Computed values

Q: What does LDA give for AlIn2Sc3N6 (space group C2/m)?
A: The cell parameter a is 16.32 Å, the lattice parameter b is 3.163 Å, the c-axis lattice parameter is 5.364 Å and the interaxial angle β in the conventional cell is 108.5 deg.

Task: estimate the RPBE result for the Sb_{Ge} defect in antifluorite magnesium germanide (space group Fm-3m) (1 of 8 replaced).
Answer: computed ε(lowest unoccupied) − ε(highest occupied) 0.000 eV

Q: What does HSE06@PBE give for the Sn_{Ge}[0] defect in SnMg2GeO6 (space group R3) (40-atom supercell)?
A: The computed largest Eg near the Fermi energy is 4.894 eV and the computed ε(lowest unoccupied) − ε(highest occupied) is 4.894 eV.

Q: What does PBE give for the eta-Sn4Au(001) surface (space group Ccce) (film thickness 13.1 Å) (remark: doubtful)?
A: The D(E) averaged from about 0.2 eV below to about 0.2 eV above EF is 0.521 states/eV per atom.